When CoScTaZn in P4mm is calculated with DFT-r2SCAN, the energy of formation is -0.14 eV per atom. We ran r2SCAN+D3(BJ) on ordered Hf0.8Zr0.2S1.6Te0.4 in C2/m (at p = 1 GPa) and found that its longest distance from Te to its first shell of neighbours is 2.857 Å and its change in volume is -4.220 %. When Ir2NiTi in I-4m2 is calculated with SevenNet-0 (machine-learned potential), the energy of formation is -0.58 eV per atom. We ran rVV10 on C9H8BrNO in P-1 and found that its lowest optical phonon at the zone centre (negative if imaginary) is 46.72 cm⁻¹. We ran DFT-PBEsol on Al2Cu2GeO6 in C2/m and found that its volume is 11.0 Å³ per atom. When ordered In0.875Ga0.125Sb in P-4m2 (+0.8% [110] uniaxial strain) is calculated with DFT-r2SCAN, the mean transverse strain is -0.283 %. When In3LaO12Y4 in P-1 is calculated with evGW0@r2SCAN, the theoretical smallest direct gap is 4.807 eV. We ran rSCAN on Ga2LaYZn2 in P-3m1 (remark: doubtful: it includes the strain energy of another functional's geometry) and found that its energy of formation is -0.65 eV per atom.